Calculated properties

[HSE06] sinoite (Si2N2O), Al_Si-V_O, most stable geometry for each charge state (remark: not checked against measurements): variation in defect formation energy with Fermi level at the top of the valence band, charge state +1, isotropic volume change of -1.5% = 107 meV, variation in defect formation energy with Fermi level at the top of the valence band, charge state +1, isotropic volume change of +1.5% = -134 meV, ΔE_form (-2% biaxial strain, (001) plane, q = +1, EF at VBM) = 33 meV, ΔE_form (+2% biaxial strain, (001) plane, q = +1, EF at VBM) = -318 meV, formation energy relative to the unstrained crystal at -1% strain under [100] uniaxial stress, charge +1, Fermi energy at the valence band edge = -64 meV, formation energy relative to the unstrained crystal at +1% strain under [100] uniaxial stress, charge +1, Fermi energy at the valence band edge = 41 meV
[LAK on r2SCAN geometries] amorphous gallium zinc oxide with an atomic Ga:Zn ratio of 1:2, O atom (bonded to 1 Ga and 2 Zn; 3.28 Å from the defect) at an O vacancy holding one H (charge -1; as H on metal; the missing O was bonded to 3 Ga; nearest metals Ga at 1.5 Å, Ga at 1.9 Å, Ga at 2.0 Å, Zn at 2.5 Å and Zn at 3.4 Å) (remark: such values missed their lab check; a learned potential made the glass; it may ionize in a larger cell; metals trap two of the electrons, and in HSE06 such forms are almost never as stable as charge +1): ¹⁷O NMR quadrupolar coupling parameter C_Q = 5.20 MHz
[r2SCAN+rVV10] silanol-terminated SiO2(101) in the α-cristobalite structure, αOH = 4.9 OH/nm² (single silanols only), reaction O-Zr(C5H5)(NMe2)2* + O3 → O-Zr(C5H5)(NMe2)(NMeCH2-OOOH)* (oxidant's insertion; following O-H* + ZrCp(NMe2)3 → O-Zr(C5H5)(NMe2)2* + HNMe2; the grafted Zr is bonded to one O of the surface), 1.63 nm² slab cell: ΔZPE of the transition state relative to the separated reactants = -0.03 eV, zero-point vibrational contribution to the energy of reaction, with the separated reactants as the zero of energy and the product as the final state = 0.15 eV
[r2SCAN] 4H-SiC (space group P6_3mc), Cl_C-P_C, 4H polytype, charge 0, on the C site with 4 Si at 1.88 to 1.90 Å and the C site with 4 Si at 1.89 Å, atom: P with 4 Si at 2.10 to 2.15 Å, part of the defect: net Bader charge on P in the ground state = -2.11 e
[transition-state theory on PBEsol with r2SCAN+rVV10's prefactor] one Pt adatom on strained Cu(110) (εxx = εyy = +3%) (remark: not checked against measurements; the adatom is metastable, as it's lower once it enters or rearranges the surface): hopping rate per path in the second easiest direction at 25 °C = 1.9e-20 s⁻¹, hopping rate per path in the second easiest direction at 100 °C = 4.9e-14 s⁻¹, hopping rate per path in the second easiest direction at 250 °C = 1e-06 s⁻¹, hopping rate per path in the second easiest direction at 400 °C = 0.011 s⁻¹
[rev-vdW-DF2] the reaction Rh(hfac)(CO)2* + O* → Rh(CF3C(O)CC(CF3)O)(CO)2* + OH* on Rh(111) precovered with 7.6 O per nm², 1.57 nm² cell, hfac: hexafluoroacetylacetonate (remark: this method missed its lab check on clean surfaces' barriers; the layer rearranges into a higher form than its reference, and a lower one may exist; the layer has a lower arrangement that the search missed; the barrier may be too high, as the path starts above the reactants' lowest state; the search may have missed a lower arrangement of the layer): transition-state energy relative to the separately adsorbed reactants = 2.61 eV
[TASK] near-interface V_Si under pseudomorphic Ge on the (001) face of Si, 3.4 Å into Si from interface 1, 4-fold Si-coordinated site (remark: one site in one model; a nearby site is lower; a lower state of another sort isn't counted; the defect moves or rebonds away from this site; the same calculation in HSE06 missed its lab check): effective electron correlation energy, U_eff, of the defect in charge state -1 = 0.06 eV
[r2SCAN on r2SCAN+rVV10 geometries] clean monoclinic HfO2(-111) slab, Ti atom (in Cl3Ti; bonded to 3 Cl, and to 2 O of the surface) of the adsorbed product of the step TiCl3* → TiCl2* + Cl* (earlier: TiCl4 dissociates at its bond to Cl), θ = 0.76 nm⁻² (remark: the product may have lower forms): net Bader charge of the titanium atom in the ground state = 2.12 e
[HSE06] anatase TiO2, He_i diffusion, path: the lowest for long-range travel, charge 0 (remark: not checked against measurements): activation barrier for hopping = 0.19 eV, pressure derivative of the migration barrier, dE_m/dP = 1.3 Å^3, strain derivative of the migration barrier for biaxial strain in the (001) plane (tensile positive) = 22 meV/%, smallest signed change in migration barrier per unit tensile strain over all orientations, uniaxial stress along [100] = -16 meV/%, highest change in migration barrier per unit tensile strain over all orientations, uniaxial stress along [100] = 34 meV/%
[PBEsol] diffusion of the pair of substitutional P and a vacancy on Si sites along the (110) twin boundary in MnP-type NiSi (remark: not checked against measurements): segregation energy relative to the same defect in bulk NiSi (negative = favourable) = -0.77 eV
[ωB97M-V//ωB97X-D3(BJ)] Mn(CF3)(CO)5(g) dissociating to Mn(CO)5(g) and CF3(g) (remark: not checked against measurements; far from the other functionals): energy required to break the bond at T = 0 K = 2.68 eV
[TASK] O vacancy with 2 N in place of 2 O beside it near the interface of Al2O3 on Si(001), a-Al2O3, 0.2 Å from interface 1 = upper Si(001) surface in contact with Al2O3 (remark: one site in one model; includes a wider rearrangement of the stack; its rebonding leaves an atom further out short of a bond; the same calculation in HSE06 missed its lab check): +1/-2 trap level above the silicon valence band edge = 0.06 eV
[ωB97M-V/SMD//B3LYP-D4] the sixth transition state in the aqueous cleavage of the Si-N bond of Si(NH2)2(OH)-NHSiH3 (a cluster model of silicon nitride) by HF with acetic acid, 3 further explicit waters, etchant at 1 mol/L, its parts already together, associative path; at this point: Si-N breaks: Wiberg bond index of the Si–N bond to the leaving group = 0.13, IAO partial charge of the central Si = 1.86 e, IAO atomic charge on the departing N atom = -1.00 e
[PBEsol on r2SCAN geometries] Ta2AlC (space group P6_3/mmc), vacancy-mediated migration of Au, substituting for Al, as a complex with a vacant Al site (remark: not checked against measurements): impurity–vacancy binding energy (positive if attractive) = -0.09 eV
[r2SCAN+rVV10//rev-vdW-DF2] SiH2I2* → SiH2I* + I* on Si-precovered Co/Si-terminated CoSi(100) (13.7 Si/nm²), simulation cell of 1.17 nm² in the surface plane (remark: not checked against measurements; the slab's lower magnetic state isn't used): reaction energy with each species adsorbed separately = -1.24 eV
[harmonic transition-state theory on RPBE//rev-vdW-DF2] formation of HCO* and OH* from HCOOH* on molybdenum (110) precovered with C6H6 at an areal density of 1.7 × 10¹⁴ cm⁻², simulation cell of 1.75 nm² in the surface plane (remark: any barrier to entering the layer is left out): log10 of the reactive sticking probability at 300 °C, assuming no blocking by the layer = -1.2
[HSE06] bixbyite Y2O3, H_i-H_i, charge -1, spin 1/2, about C3 symmetry, nucleus: Y with 6 O at 2.29 Å and 1 H at 2.49 Å, 2.49 Å from the atom with the most spin (remark: this charge is never the stable one; the isotropic part lacks core polarization): isotropic hyperfine constant a of yttrium-89 = 6.72 MHz, axial component b of the ⁸⁹Y hyperfine tensor (where A∥ = a + 2b) = -0.49 MHz
[r2SCAN] α-quartz GeO2, N_O-N_O, charge +1, C1 symmetry, local vibrational mode: the 5th highest of 5, in a phonon gap: modal KE fraction on the other defect N = 0.59, KE(N)/KE(mode) for one of the defect's two N atoms = 0.09, squared amplitude of the normalized mass-weighted eigenvector on an O atom close to the defect = 0.07, fractional contribution to the mode kinetic energy from a Ge neighbour 2.01 Å away from the N of the defect = 0.06, vibration angle from the c-axis for the other defect N atom = 56 deg
[RPBE] Al grain-boundary diffusion in the Σ = 11 (113)[1-10] symmetric tilt GB of FCC Ir (remark: the same calculation in r2SCAN missed its lab check): energy barrier for migration along [1-10] of the pair formed by Al on an Ir site and an Ir vacancy = 1.21 eV, energy barrier for migration along [33-2] of the pair formed by Al on an Ir site and an Ir vacancy = 2.29 eV
[PBEsol ΔSCF on r2SCAN+rVV10 geometries] bare AlN(10-10), C atom (in C3H8N; bonded to 3 H and N) of reacted Hf(NEtMe)4 (split into C9H24HfN3 (on Al and N) and C3H8N (on Al)), coverage 0.59 per nm² (remark: its lab check passed, but had no case like this; other products may be lower): C 1s core-level binding energy (CLBE, from the surface's pre-adsorption vacuum level, aligned to one measured peak) = 290.29 eV
[r2SCAN] amorphous phase of In-Ga-Zn-O with 5:1:6 cation stoichiometry, In atom (bonded to 6 O; to 5 O without the defect; 3.69 Å from the defect) at an O vacancy holding one H (charge +1; as H on metal; the missing O was bonded to 3 In and 1 Ga; nearest metals Ga at 1.7 Å, In at 2.4 Å, In at 2.4 Å, In at 2.8 Å and Zn at 3.5 Å) (remark: such values missed their lab check, which had only other elements; a learned potential made the glass): quadrupole coupling constant C_Q of ¹¹⁵In = 266 MHz, quadrupolar asymmetry = 0.43
[HSE06 ΔSCF on r2SCAN+rVV10 geometries] clean (10-10) surface of GaN, O atom (bonded to C) of intact adsorbed CO, θ = 1.01 nm⁻² (remark: not checked against measurements): ΔBE(O 1s) vs. O bonded to C in CO(g) = -6.85 eV
[ωB97M-V//ωB97X-D3(BJ)] gas-phase dissociation CoCp(CO)(thf)⁻ (in loosely held pieces) → CoCp(thf)⁻ (as loosely held pieces) + CO, thf: tetrahydrofuran (remark: not checked against measurements; spin-contaminated): dissociation energy at 0 K = 2.16 eV
[r2SCAN on HSE06 geometries] HfSiO4 (space group I4_1/amd), F_O-V_O, charge 0, spin 1/2, about Cs symmetry, nucleus: Hf with 1 F at 2.06 Å and 7 O at 2.07 to 2.29 Å, 4.36 Å from the atom with the most spin (remark: hardly checked against measurements for such a metal; this charge is never the stable one; the orbital term is left out, and may be large; the isotropic part lacks core polarization): ¹⁷⁷Hf Fermi contact hyperfine interaction = 17.4 MHz, axial part (A∥ − A_iso)/2 of the ¹⁷⁷Hf hyperfine tensor = 1.04 MHz